crystal, symmetry, system, functional, result
LaAlSi, P-6m2, -, HSE, calculated band gap E_g 0.0 eV
YAl2Ga2N5 (yttrium aluminum gallium nitride), R3m, -, DD-r2SCANH, calculated min. direct gap 3.643 eV
BeCdO2 (beryllium cadmium oxide), I-42d, at p = 3 GPa, r2SCAN+D3(BJ)-ATM, low-frequency dielectric constant 11
Na2H2I3Br, Fmm2, -, BLYP, average high-frequency dielectric constant 3.768; long-wavelength index of refraction (isotropic average) 1.941